Computed values

HSEsol run on ordered GaAs0.4Sb0.6(100) (I-4m2), 6.3 Å thick layer finished: ionization potential (IP) = 4.99 eV
WC run on Zn2OS (I-42d), (110) surface, 5.2 Å film finished: ionization potential (IP) = 5.90 eV